Computed values

Q: What does PBEsol give for Br substituting for Se in Sn2S3Se (R-3m) (1 in 4)?
A: The ΔE_sub is -0.4 eV.

Task: estimate the vdW-DF-cx result for the Ga_Cd defect in cadmium chloride (C2/m) (1 in 12) (remark: doubtful: it includes the strain energy of another functional's geometry).
Answer: ΔE_sub 1.1 eV

Q: What does LDA give for the P_S defect (site 3 of 4) in ordered W0.5Mo0.5S2 (P-3m1) (1 in 32) (remark: doubtful: it includes the strain energy of another functional's geometry)?
A: The ΔE_sub is 1.9 eV.

Task: estimate the r2SCAN result for the Si_Al defect (site 8 of 8) in ordered AlSe0.875S0.125 (Cm) (1 in 16) (remark: doubtful: it includes the strain energy of another functional's geometry).
Answer: ΔE_sub 2.2 eV

Q: What does PET-OMat-S (machine-learned potential) give for Hg substituting for In in InBP2 (R3m) (1 in 7)?
A: The ΔE_sub is 0.5 eV.

Q: What does PBE give for the Hf_Sn defect in Heusler LiAg2Sn (1 in 8) (remark: doubtful: it includes the strain energy of another functional's geometry)?
A: The ΔE_sub is 1.6 eV.

Task: estimate the r2SCAN result for the I_Te defect in pyrite-type magnesium ditelluride (Pa-3) (1 in 16) (remark: doubtful: it includes the strain energy of another functional's geometry).
Answer: ΔE_sub 0.1 eV

Q: What does PBEsol give for the Zn_Al defect in Ti4CdAlC2 (P-6m2) (1 in 4) (remark: doubtful: it includes the strain energy of another functional's geometry)?
A: The ΔE_sub is 0.6 eV.